Simulation summary

InGaAl2O6 (space group R3, No. 146), -1.5% biaxial strain in the (0001) plane
functional: PBEsol
electron effective mass m*: 0.31 m0

InGa2Al2As5 (space group Cm, No. 8), -1% biaxial strain in the (001) plane
functional: r2SCAN
electron effective mass m*: 0.09 m0

Sc3AlN4 (space group P-43m, No. 215), +1.5% uniaxial strain along [110]
functional: PBEsol
electron effective mass m*: 0.49 m0

WMo3S6Se2 (space group Pm)
functional: GLLB-SC
remark: doubtful
electron effective mass m*: 0.68 m0